Computed values

1. BCl$_3$ adsorbed on a bare GaP(110) slab, molecular adsorption, coverage 0.80 nm⁻²: HSE06-D3//r2SCAN+rVV10 (remark: the same calculation in r2SCAN+rVV10 missed its lab check) adsorption energy (negative if bound) -1.62 eV
2. polar o-phase HfO$_2$ (Pca21, No. 29) with S at an anion-site fraction of 6.25%, fully relaxed Hf$_{32}$O$_{60}$S$_4$ supercell, single-domain, x_1 along the long axis and x_3 along P, with P referenced to fluorite: r2SCAN+rVV10 (remark: not checked against measurements) C44 60 GPa, C55 95 GPa, C66 130 GPa
3. gas-phase dissociative ionization e⁻ + SeMePh → SePh + CH3⁺ + 2 e⁻: CCSD(T)//ωB97X-D3(BJ) (remark: not checked against measurements) E$_{th}$ (thermochemical, 0 K) 12.33 eV
4. RuHF$_4$ adsorbed on the Al/Ru-terminated RuAl(110) surface: r2SCAN+rVV10//rev-vdW-DF2 (remark: the same calculation in rev-vdW-DF2 missed its lab check; the slab's lower magnetic state isn't used) E$_f$ [reference phases: Ru(s), HF(g), H$_2$(g)] -1.58 eV
5. gaseous CoFCl(tmeda), name: chlorofluoro(tetramethylethylenediamine)cobalt: binary-encounter-Bethe (BEB) theory on Hartree-Fock orbitals with an ωB97M-V threshold (remark: not checked against measurements) maximum total electron ionization cross section σ$_{max}$ 25.1 Å², energy of the electron-impact ionisation cross-section maximum 87 eV
6. PdSi in Pnma, no. 62, free-standing [100] nanowire (d = 0.97 nm), 28 atoms per unit cell, composition Pd$_{14}$Si$_{14}$, T = 300 K, transport along the wire axis: PBEsol on rescaled r2SCAN geometries (remark: not checked against measurements; partly reconstructed from the ideal cut) ballistic conductance G with a rigid -0.2 eV shift of the Fermi level 2.25 G₀, ballistic conductance G with a rigid -0.1 eV shift of the Fermi level 3.42 G₀, ballistic conductance G with a rigid +0.1 eV shift of the Fermi level 3.04 G₀, ballistic conductance G with a rigid +0.2 eV shift of the Fermi level 3.92 G₀
7. gas-phase dissociation CrO2H(NMe2)⁺ (rearranged) → Cr(O)H(NMe2) + O⁺: ωB97M-V//ωB97X-D3(BJ) (remark: not checked against measurements; unsure, as CCSD(T) disagrees; the double hybrid and the other functionals disagree; spin-contaminated) energy change on dissociation at 0 K 12.04 eV
8. gas-phase protolysis Ti(CH3)2Cp2 + HCl → Ti(CH3)2CpCl + CpH: PW6B95-D3(BJ)//ωB97X-D3(BJ) (remark: the same calculation in ωB97M-V missed its lab check on activation energies; a lower saddle may exist) enthalpy of the singlet transition state relative to the separated reactants at 298 K 129.3 kJ mol⁻¹
9. clean monoclinic HfO$_2$($\bar{1}$11), reaction AlMe2Cl → AlMeCl* + Me* (dissociative adsorption), A$_{cell}$ = 1.31 nm²: r2SCAN+rVV10 (remark: not checked against measurements) E$_{ads}$ before reaction (negative = bound) -2.98 eV, ΔE from isolated reactants to the product in its lowest-energy configuration found -2.57 eV
10. zinc-blende InP in F-43m, Si on In's site next to a vacancy of In, charge -1, spin 1/2, about C1 symmetry, nucleus: P with 4 In at 2.56 to 2.60 Å, 4.05 Å from the atom with the most spin: DD-PBE0 on HSE06 geometries (remark: the isotropic part lacks core polarization) ³¹P Fermi contact hyperfine constant 30.8 MHz, axial hyperfine parameter b of phosphorus-31 (with A∥ = a + 2b) 16.2 MHz
11. MgZn3Se4 in P-43m, Zr on Mg's site, an ordered alloy, with the pure elements as reservoirs: rev-vdW-DF2 with HSE06 band edges (remark: not checked against measurements) energy of defect formation with the Fermi level at the gap centre 1.02 eV, favored charge state for the Fermi level at the gap center 2 e
12. reaction ZrF$_4$(g) + 4/3 Si$_3$H$_8$(g) → ZrSi$_2$(s) + 2 SiF$_2$(g) + 16/3 H$_2$(g), per ZrF$_4$ consumed: RPBE//rev-vdW-DF2 (remark: this method missed its lab check, putting depositions too far uphill) reaction energy (electronic) 2.53 eV, thermodynamic driving force as ΔG of reaction at 200 °C, each gas at 1 bar -0.31 eV, thermodynamic driving force as ΔG of reaction at 300 °C, each gas at 1 bar -0.84 eV, thermodynamic driving force as ΔG of reaction at 400 °C, each gas at 1 bar -1.38 eV
13. reactant complex of the gas-phase reaction Ru(cyclo[CHCHCHCHN])(EtCp) + SiH(OSiH3)3 → RuH(cyclo[CHCHCHCHN]) + Si(OSiH3)3(cyclo[C(CH2CH3)CHCHCHCH]), singlet; second reactant: a molecular model of a hydride; surface modeled: silica: PBE0-D3(BJ)//ωB97X-D3(BJ) (remark: not checked against measurements) H − H(separated reactants) at 298 K -34.7 kJ mol⁻¹
14. amorphous phase of In-Ga-Zn-O with 1:1:2 cation stoichiometry, O atom (bonded to 2 Ga and 1 Zn; 2.77 Å from the defect) at an O vacancy (charge 0; the missing O was bonded to 2 Ga and 1 Zn; nearest metals Ga at 1.5 Å, Ga at 1.7 Å, Zn at 2.0 Å, Zn at 3.5 Å and Ga at 3.6 Å): r2SCAN meta-GGA (remark: not checked against measurements; a learned potential made the glass; with the core hole its sign may differ) O 1s binding energy shift in the initial-state approximation, relative to the O mean in the pristine film 0.33 eV, initial-state O 1s core-level binding energy shift relative to the same atom in the defect-free structure -0.08 eV
15. MgO$_2$Zn in Pmc2$_1$, no. 26, $\mathrm{B_{O}}$, ordered alloy, Wyckoff position 2a, neighbors: 2 Mg + 2 Zn, mean distance 1.98 Å: DD-RSH-CAM (remark: an unsure finite-size correction; the host's gap may be too wide) (5+/3+) thermodynamic transition level above the valence band edge 2.93 eV, (5+/3+) thermodynamic transition level below the conduction band edge 2.81 eV
16. amorphous phase of In-Ga-Zn-O with 3:2:1 cation stoichiometry, O atom (neighbours In at 2.09 Å (which has 6 O), In at 2.12 Å (6 O), In at 2.32 Å (6 O), In at 2.33 Å (5 O)), quenched, defect-free, sample ID 8, 1 eV broadening applied, energy calibrant: measured ZnO peak: LAK with a full core hole on r2SCAN geometries (remark: not checked against measurements; a learned potential made the glass) oxygen K-edge photoabsorption cross section at peak 1 of 3 1.04 Mb, peak absorption cross section at the oxygen K edge (2nd peak out of 3) 0.73 Mb, O K-edge absorption cross section at the 3rd of 3 peaks 0.33 Mb